Compound	Symmetry	Functional	Result
Nb2NiTe2Se4	C2/m	r²SCAN+rVV10	ρλ along the worst axis 366 ×10⁻¹⁶ Ω m²
Cr3Rh4Ge	I4/mmm	r²SCAN	ρλ along the worst axis 23.3 ×10⁻¹⁶ Ω m²
NbRhAuZn	No. 99	r²SCAN	ρλ along the worst axis 19.3 ×10⁻¹⁶ Ω m²
Sr2MnPt3As4	No. 115	r²SCAN	ρλ along the worst axis 64.5 ×10⁻¹⁶ Ω m²; spin polarisation of the current 30 %
La5Cu2Sn	I4/mcm	r²SCAN	ρλ along the worst axis 29.3 ×10⁻¹⁶ Ω m²; spin polarisation of the current 6 %
Y2Ru2CP2	No. 12	r²SCAN	ρλ along the worst axis 24.2 ×10⁻¹⁶ Ω m²
NdPt2Ge2	No. 129	r²SCAN	ρλ along the worst axis 37.9 ×10⁻¹⁶ Ω m²
Ni3RuSi2	Pmc21	r²SCAN	ρλ along the worst axis 37.6 ×10⁻¹⁶ Ω m²